| Formula | Case | Method | Remark | Result |
|---|---|---|---|---|
| amorphous In-Ga-O with In:Ga = 1:5 | O atom (bonded to 1 In and 2 Ga at 1.86 to 2.08 Å), defect-free, quenched sample 4 | LAK on r²SCAN geometries | such values missed their lab check; a learned potential made the glass | quadrupole coupling C_Q of ¹⁷O 4.78 MHz |
| amorphous Ga-Zn-O with Ga:Zn = 5:1 | O atom (bonded to 2 Ga and 1 Zn; 2.89 Å from the defect) at an O vacancy holding two H (charge +2; as one H on metal and a hydroxyl; the missing O was bonded to 3 Ga; nearest metals Ga at 1.9 Å, Ga at 2.0 Å, Ga at 2.1 Å, Zn at 3.0 Å and Ga at 3.1 Å) | LAK on r²SCAN geometries | such values missed their lab check; a learned potential made the glass | quadrupole coupling C_Q of ¹⁷O 6.06 MHz |
| a-In–Ga–Zn–O with cation ratio In:Ga:Zn = 1:1:2 | O atom (bonded to 1 Ga and 3 Zn; 2.88 Å from the defect) at an O vacancy with one H 2.2 Å away (charge -1; as H on metal; the missing O was bonded to 2 Ga and 1 Zn; the metals nearest to the vacant site are Ga at 1.6 Å, Zn at 1.7 Å, Ga at 2.7 Å, Zn at 3.1 Å and Zn at 3.2 Å) | r2SCAN meta-GGA | such values missed their lab check; a learned potential made the glass; metals trap two of the electrons, and in HSE06 such forms are almost never as stable as charge +1; includes a lasting rearrangement of the glass | quadrupole coupling C_Q of ¹⁷O -2.94 MHz; field-gradient asymmetry η 0.54 |
| amorphous Ga-Zn oxide (Ga:Zn = 1:5) | O atom (bonded to 1 Ga and 3 Zn; to 1 Ga and 2 Zn without the defect; 3.70 Å from the defect) at an O vacancy holding one H (charge +1; as H on metal; the missing O was bonded to 1 Ga and 3 Zn; nearest metals Ga at 1.7 Å, Zn at 2.0 Å, Zn at 2.3 Å, Zn at 2.4 Å and Zn at 3.4 Å) | HSE06 on r²SCAN geometries | such values missed their lab check; a learned potential made the glass | quadrupole coupling C_Q of ¹⁷O -1.43 MHz |
| In2O3 (amorphous) | O atom (bonded to 4 In; 2.93 Å from the defect) at an O vacancy with one H 3.8 Å away (charge -1; as H on metal; the missing O was bonded to 3 In; the metals nearest to the vacant site are In at 1.8 Å, In at 1.9 Å, In at 2.2 Å, In at 3.5 Å and In at 3.5 Å) | r2SCAN meta-GGA | such values missed their lab check; a learned potential made the glass; it may ionize in a larger cell; metals trap two of the electrons, and in HSE06 such forms are almost never as stable as charge +1 | quadrupole coupling C_Q of ¹⁷O -1.04 MHz; field-gradient asymmetry η 0.60 |
| a-In–Ga–Zn–O with cation ratio In:Ga:Zn = 2:1:3 | O atom (bonded to 1 In and 3 Zn; 3.50 Å from the defect) at an O vacancy (charge +2; the missing O was bonded to 2 Ga and 2 Zn; nearest metals Ga at 1.9 Å, Zn at 2.4 Å, Ga at 2.4 Å, Zn at 2.5 Å and Zn at 3.6 Å) | HSE06 on r²SCAN geometries | such values missed their lab check; a learned potential made the glass; includes a lasting rearrangement of the glass | quadrupole coupling C_Q of ¹⁷O 1.31 MHz |
| amorphous In-Zn-O with In:Zn = 1:5 | O atom (bonded to 3 Zn at 1.88 to 1.94 Å), defect-free, quenched sample 6 | r²SCAN with semicore states | such values missed their lab check; a learned potential made the glass; the sign means little, as η is near 1 | quadrupole coupling C_Q of ¹⁷O -2.74 MHz |
| amorphous In-Ga-Zn oxide (In:Ga:Zn = 1:1:4) | O atom (bonded to 2 Ga and 2 Zn at 1.91 to 2.10 Å), defect-free, quenched sample 6 | LAK on r²SCAN geometries | such values missed their lab check; a learned potential made the glass | quadrupole coupling C_Q of ¹⁷O 1.56 MHz |
| a-In–Ga–Zn–O with cation ratio In:Ga:Zn = 2:1:1 | O atom (bonded to 2 In and 1 Zn at 1.96 to 2.10 Å), defect-free, quenched sample 8 | r²SCAN with semicore states | such values missed their lab check; a learned potential made the glass | quadrupole coupling C_Q of ¹⁷O 5.77 MHz |
| amorphous In-Ga-O with In:Ga = 2:1 | O atom (bonded to 2 In and 1 Ga; 2.99 Å from the defect) at an O vacancy (charge +2; the missing O was bonded to 4 In; nearest metals In at 2.3 Å, In at 2.4 Å, In at 2.5 Å, In at 2.8 Å and In at 3.0 Å) | r2SCAN meta-GGA | such values missed their lab check; a learned potential made the glass | quadrupole coupling C_Q of ¹⁷O 5.06 MHz; field-gradient asymmetry η 0.65 |
| a-In–Ga–Zn–O with cation ratio In:Ga:Zn = 3:1:1 | O atom (bonded to 2 In and 1 Ga; to 2 In, 1 Ga and 1 Zn without the defect; 1.80 Å from the defect) at an O vacancy (charge +2; the missing O was bonded to 2 In and 1 Ga; nearest metals Ga at 1.8 Å, In at 2.0 Å, In at 2.5 Å, In at 3.4 Å and Zn at 3.5 Å) | r2SCAN meta-GGA | such values missed their lab check; a learned potential made the glass; includes a lasting rearrangement of the glass | quadrupole coupling C_Q of ¹⁷O 5.71 MHz; field-gradient asymmetry η 0.27 |
| amorphous In-Zn-O with In:Zn = 5:1 | O atom (bonded to 4 In; 3.88 Å from the defect) at an O vacancy holding two H (charge 0; as two H on metals; the missing O was bonded to 3 In; nearest metals In at 1.8 Å, In at 2.2 Å, In at 2.3 Å, In at 3.1 Å and In at 3.3 Å) | r2SCAN meta-GGA | such values missed their lab check; a learned potential made the glass; includes a lasting rearrangement of the glass | quadrupole coupling C_Q of ¹⁷O 2.51 MHz; field-gradient asymmetry η 0.67 |